## bare monoclinic HfO2(-111), surface Hf atom (bonded to 6 O, and to O of the adsorbate; 0.8 Å below the adsorbate-free surface's top heavy atom) beside adsorbed atomic O, coverage 0.76 per nm²
HSE06 ΔSCF on r2SCAN+rVV10 geometries results
remark: its lab check passed, but had no case like this; its calibration, in a metal, may not carry over; less sure for a transition metal in a compound
core-level Hf 4f7/2 binding energy (from the vacuum level of the adsorbate-free surface, calibrated to one measured line): 21.46 eV